When a freestanding (-111)-oriented monoclinic ZrO2 (P21/c) thin film with a thickness of 6 cation layers (clean surfaces, 2 Dy substituting for Zr and 1 O vacancy per 44 Å² cell, dopants in the surface cation layer) is calculated with r2SCAN+rVV10 (remark: not checked against measurements), the average ECN of Dy is 5.4, the ⟨d_bond⟩ of Dy is 2.253 Å, the average Bader charge of Dy is 2.11 e, the shortest interatomic distance d(Dy–Dy) is 3.51 Å, the shortest Dy–vacancy distance d(Dy–V_O) is 2.15 Å and the average bond vector change in regions remote from the dopants is 0.00 Å.